Simulation summary

| crystal | symmetry | functional | result |
|---|---|---|---|
| Ni2PtSi | I4/mcm | PBEsol | logarithmic average phonon frequency ω_log 17.5 meV; electron–phonon coupling constant times mean square phonon energy 41 meV² |
| LiPtAl2 | Fm-3m | PBEsol | logarithmic average phonon frequency ω_log 21.0 meV; electron–phonon coupling constant times mean square phonon energy 271 meV² |
| ThCoP | I4_1md | PBEsol | logarithmic average phonon frequency ω_log 15.7 meV; London penetration depth λ_L in the clean limit 90 nm; clean-limit coherence length 561 nm; electron–phonon coupling constant times mean square phonon energy 170 meV² |
| AlB2-type TiB2 | P6/mmm | PBEsol | logarithmic average phonon frequency ω_log 52.3 meV; electron–phonon coupling constant times mean square phonon energy 513 meV² |
| antiperovskite Ni3CdN | - | PBEsol | logarithmic average phonon frequency ω_log 10.1 meV; London penetration depth λ_L in the clean limit 83 nm; clean-limit coherence length 29 nm; relative width of the superconducting gap distribution on the Fermi surface 120 %; electron–phonon coupling constant times mean square phonon energy 406 meV² |
| PdAuBi2 | P-3m1 | PBEsol | logarithmic average phonon frequency ω_log 7.2 meV; London penetration depth λ_L in the clean limit 37 nm; clean-limit coherence length 1382 nm; electron–phonon coupling constant times mean square phonon energy 41 meV² |
| LiPdAl2 | Fm-3m | PBEsol | logarithmic average phonon frequency ω_log 22.4 meV; electron–phonon coupling constant times mean square phonon energy 240 meV² |
| ZrOsSb | F-43m | PBEsol | logarithmic average phonon frequency ω_log 14.7 meV; London penetration depth λ_L in the clean limit 62 nm; clean-limit coherence length 46 nm; relative width of the superconducting gap distribution on the Fermi surface 30 %; electron–phonon coupling constant times mean square phonon energy 211 meV² |